Computed values

ωB97M-V//ωB97X-D3(BJ) run on pre-reaction complex of the gas-phase reaction HfCl4 + Si(NH2)4 → Hf(NH2)Cl3 + SiCl(NH2)3, singlet; second reactant: a molecular model of an amino group; surface modeled: silicon nitride (remark: not checked against measurements) finished: enthalpy at 298 K with respect to the infinitely separated reactants = -161.9 kJ mol⁻¹
r2SCAN+rVV10 run on 2,2,6,6-tetramethyl-3,5-heptanedione (enol) adsorbed on TiN(111), with a full layer of O in the places of the next N, undissociated, 0.68 molecules/nm² (remark: an idealized termination; a bond of the surface opens) finished: surface deformation energy = 1.50 eV, E_def(adsorbate) = 0.35 eV, adsorbate-surface interaction energy E_int at the adsorbed geometry = -3.21 eV, adsorption energy contribution from nonlocal vdW correlation = -0.61 eV
LAK on r2SCAN geometries run on amorphous oxide of In and Ga in the atomic ratio 1:1, O atom (bonded to 2 In and 2 Ga; 3.13 Å from the defect) at an O vacancy (charge +2; the missing O was bonded to 2 In and 1 Ga; nearest metals Ga at 2.5 Å, In at 2.5 Å, In at 2.6 Å, Ga at 2.7 Å and In at 3.4 Å) (remark: such values missed their lab check; a learned potential made the glass) finished: ¹⁷O quadrupole coupling constant (C_Q) = -1.95 MHz
transition-state theory on r2SCAN+rVV10 (no better than guessing on published processes) run on TiN(111), with a full layer of O in the places of the next N, and H on one O in three versus methylated amorphous SiO2 (a model of SiOCH), with 2.8 Si-CH3 and 1.4 OH per nm², initial uptake of bis(ethylcyclopentadienyl)ruthenium after the inhibitor bis(dimethylamino)dimethylsilane (100 Pa; a full layer wherever it stays), gas-phase precursor at a pressure of 10 Pa (remark: this method missed its lab check on sticking probabilities; first steps on ideal surfaces, not a film's selectivity; one patch of a glass that a learned potential made; the limits are for a further step that takes 1 s or no time; the slab may have a lower form; this approach missed its lab check on selectivity; uptake on SiOCH may be too high; uptake on oxidised TiN is rough) finished: lower limit of log10(uptake rate on oxidized TiN / uptake rate on SiOCH) at 150 °C = 11.5, upper bound on log10(r_ox-TiN/r_SiOCH) at 150 °C = 28.1
TASK on r2SCAN geometries run on Si-site-doped SiGe (F-43m) with 8.7×10²⁰ C atoms per cm³ (3.7% of that sublattice), chemically ordered alloy, periodic neutral impurities, r2SCAN lattice of the undoped host, spin-orbit coupling neglected (remark: not checked against measurements) finished: position of the L conduction-band minimum relative to E_c before doping = 0.541 eV
ωB97X-V run on transition state for the gas-phase silylation reaction MoCl4 + SiHCl3 → Mo(SiCl3)Cl3 + HCl, triplet PES finished: length of the developing hydrogen–chlorine bond = 1.65 Å, Mayer bond order (MBO) of the H–Cl bond being formed = 0.34
r²SCAN run on an O vacancy near the interface of monoclinic HfO2(001) on amorphous SiO2, 0.6 Å into the amorphous SiO2 from interface 1, total charge 0, reaction: the O vacancy + H2 → 2 H on its cations (remark: one path at one site in one model; not checked against measurements) finished: ΔE_rxn = -1.49 eV
HSE06 run on wurtzite GaN in P63mc, vacancy of Ga, charge -2, spin 1/2, about Cs symmetry finished: total spin population on the Ga atoms = -0.01 electrons, total spin population on the N atoms = 1.01 electrons
HSE06-D3(BJ)//r2SCAN+rVV10 run on a-SiO2 carrying 1.4 free OH nm⁻², reaction Si* + Htfac(g) → Si(tfac)* + H* (on O) (tfac = trifluoroacetylacetonate) at a top Si atom (originally bonded to 4 O), 1.45 nm² surface cell (remark: not checked against measurements; one patch of a glass that a learned potential made; the site is in a strained three-membered ring; the surface is metastable, as it has a lower form) finished: reaction energy of the ligand uptake step = -1.49 eV
RPBE//rev-vdW-DF2 run on H-elimination step cyclo[C(CHC)CH(O)CHCHCHCH]* → cyclo[C(CHC)CH(O)CHCCHCH]* + H* on an Ru(10-11) slab finished: activation energy from the adsorbed reactant = 0.62 eV
r2SCAN + T-matrix and Boltzmann transport run on cubic BAs, C replacing B, neutral charge state, 1 unpaired electron, defect concentration 1 × 10²⁰ cm⁻³ (remark: this method missed its lab check; leaves out scattering by the defect's spin or reorientation; rough, as its electronic state depends on the k-points; sensitive to a small gap between the defect's levels) finished: LTC at 300 K with the defect modelled solely by its mass difference ΔM = 1450 W/mK, phonon thermal conductivity at 300 K with defect-induced force-constant changes but no mass difference = 227 W/mK
rev-vdW-DF2 run on (110)-oriented germanium with hydrogen surface termination outside the reaction site, band of the Ge-H stretch of GeH bonded to three Ge (2 modes per cell) at the reacting site after the step GeH4(g) → GeH3* + H* (at two bonded surface atoms (bare Ge and bare Ge)), cell area 1.4 nm² (remark: not checked against measurements; the product may have lower forms) finished: per-cell infrared absorption intensity for light polarized normal to the surface = 20 km/mol
optB88-vdW//rev-vdW-DF2 run on AlH(CH3)2Br* + ScBr2* → AlH(CH3)Br* + Sc(CH3)Br2* step on the (111) surface of Al3Sc with mixed Al/Sc termination (remark: this method puts whole depositions too far uphill) finished: ΔE_r (each adsorbed species calculated separately) = -0.09 eV
B3LYP-D4/C-PCM run on fifth intermediate in the aqueous cleavage of the Si-N bond of Si(NH2)2F-NHSiH3 (a cluster model of silicon nitride) by H3PO4, 2 further explicit waters, etchant at 1 mol/L, associative path; at this point: adduct finished: silicon–nitrogen separation along the bond to the leaving group = 1.959 Å
detailed balance with unit sticking on rev-vdW-DF2 run on TiCl3 on the Si-terminated C49-TiSi2(021) surface (a < c < b) (remark: this method missed its lab check on binding energies; the surface itself rearranges) finished: desorption rate constant at 200 °C, log10(k/s⁻¹) = -7.1, desorption rate constant at 300 °C, log10(k/s⁻¹) = -2.7, desorption rate constant at 400 °C, log10(k/s⁻¹) = 0.3
PBEsol run on (110)-oriented silicon with hydrogen surface termination outside the reaction site, band of the Si-H stretch of SiH bonded to three Si (one mode per cell) at the reacting site before the step SbH3(g) → SbH2* + H* (at two bonded surface atoms (bare Si and bare Si)), cell area 1.3 nm² finished: mean bond distance of the stretching bonds = 1.507 Å
rev-vdW-DF2 run on Pt(111) with adsorbed Pt(CH3)2 finished: shortest bond from adsorbate Pt to surface Pt = 2.57 Å, Pt-C bond length of the adsorbed species = 2.04 Å, C-H bond length of the adsorbed species = 1.10 Å
harmonic transition-state theory on r2SCAN+rVV10//rev-vdW-DF2 run on SiIOC(CH3)(CHC(CH3)(O))(ads) → acac(ads) + SiI(ads) on CoSi(100) (Co/Si-terminated), acac: acetylacetonate (remark: the same calculation in rev-vdW-DF2 missed its lab check on barriers; the saddle has no imaginary mode on a rigid slab; close to its periodic image, so may depend on the cell's size; the barrier may be too low, as DFT didn't follow the whole path; the slab's lower magnetic state isn't used) finished: lg(k_rev/s⁻¹) at 300 °C, site-normalised, unit coverages = 5.8
HSE06 run on oxygen vacancy near the a-HfO2/a-In3GaZn2O8 interface, at a depth of 2.5 Å in amorphous In3GaZn2O8 from interface 1, with 3 In and 1 Zn nearest neighbors (remark: one site in one model; one charge is only metastable; the glass itself may hold the carrier; a lower structure may be missing; this method missed its lab check) finished: trap energy E_T − E_V for the +2/+1 transition, with respect to the a-In3GaZn2O8 valence band = 2.42 eV, depth of the (+2/+1) defect level below the conduction band edge of amorphous In3GaZn2O8 = -0.15 eV, trap energy E_T − E_V for the +2/+1 transition, with respect to the a-HfO2 valence band = 2.73 eV, depth of the (+2/+1) defect level below the conduction band edge of amorphous HfO2 = 2.82 eV, trap energy E_T − E_V for the +2/0 transition, with respect to the a-In3GaZn2O8 valence band = 2.28 eV, depth of the (+2/0) defect level below the conduction band edge of amorphous In3GaZn2O8 = -0.01 eV
HSE06 on r2SCAN geometries run on low-density amorphous InGaZnO4 (4.75 g/cm³), In atom (bonded to 5 O at 2.07 to 2.25 Å), defect-free, melt-quenched sample 7 (remark: such values missed their lab check, which had only other elements; a learned potential made the glass) finished: nuclear quadrupole interaction constant C_Q(¹¹⁵In) = -285 MHz
r2SCAN+rVV10 run on 5-layer stack of WS2 in AbA BcB CbC BcB CbC stacking, atomic planes listed from the bottom, A/B/C for anions and a/b/c for cations (remark: not checked against measurements) finished: avg. ESP at layer 2 atoms minus avg. ESP at layer 1 atoms (bottom-up numbering) = -47.1 mV, sheet density of electrons donated by layer 1 to layer 2 above = 1.66 ×10¹² cm⁻², avg. ESP at layer 3 atoms minus avg. ESP at layer 2 atoms (bottom-up numbering) = -0.3 mV, sheet density of electrons donated by layer 2 to layer 3 above = -0.02 ×10¹² cm⁻², avg. ESP at layer 4 atoms minus avg. ESP at layer 3 atoms (bottom-up numbering) = -0.3 mV, sheet density of electrons donated by layer 3 to layer 4 above = 0.00 ×10¹² cm⁻²
PBEsol ΔSCF on r2SCAN+rVV10 geometries run on hydroxylated (-111) surface of monoclinic HfO2 with 2.3 terminal and 2.3 bridging OH groups per nm², C atom (in CHO2; bonded to H and 2 O) of reacted HCOOH (split into CHO2 (on Hf) and H (on O)), adsorbate coverage of 0.76 per nm² (remark: not checked against measurements; other products may be lower; less sure, as electrons probably drifted into a level that the hole pulls down) finished: C 1s core-level shift relative to C bonded to H and 2 O in gas-phase HCOOH = -1.91 eV
r2SCAN ΔSCF on HSE06 geometries run on amorphous InGaZn4O7 capped with amorphous Al2O3, O atom (bonded to 1 H at 0.97 Å and 2 Al at 1.83 to 1.91 Å; bonded to the added H; 2.6 Å into the amorphous Al2O3 from the interface) at an O vacancy with added 2 H (charge +2; 1.2 Å into the amorphous Al2O3 from the interface) in a stack (remark: atoms' shifts narrowly missed their lab check; one small model of the interface; includes a wider rearrangement of the stack; includes this model's interface dipole) finished: O 1s binding energy shift relative to the average inside the defect-free amorphous InGaZn4O7 = 2.55 eV
RPBE//r2SCAN+rVV10 run on F-covered bixbyite In2O3(111) with 3.4 F atoms per nm², reaction InBr2* + F* + SiBr4(g) → InBr3* + SiFBr3(g) at a top In atom (originally bonded to 3 O and 3 F), 1.78 nm² surface cell (remark: not checked against measurements; a state may be metastable) finished: reaction energy of the ligand uptake step = -0.60 eV